strontium bismuth sulfide (Sr4Bi2S) (I4/mmm) by r²SCAN+SOC -> formation energy -1.42 eV/atom
barium strontium germanide (Ba2SrGe6) (Immm) by PET-OMat-S (machine-learned potential) -> formation energy -0.45 eV/atom
Pt-In compound Pt8In (I4/mmm) by LAK (remark: doubtful: it includes the strain energy of another functional's geometry) -> formation energy -0.17 eV/atom
NiHf2GeSi (C2/m) by r²SCAN -> formation energy -0.83 eV/atom
V-Mo-Al compound V2Mo2Al3 (R-3m) by r²SCAN-L -> formation energy -0.23 eV/atom
barium tin oxide (BaSnO3) (R-3) by GGA-PBEsol -> formation energy -2.22 eV/atom
AgAu3O6 (P1) by DFT-LDA (remark: doubtful: it includes the strain energy of another functional's geometry) -> formation energy -0.25 eV/atom
hafnium zirconium nitride (Hf3Zr6N) (Cmc2_1) by GGA-PBEsol -> formation energy -0.41 eV/atom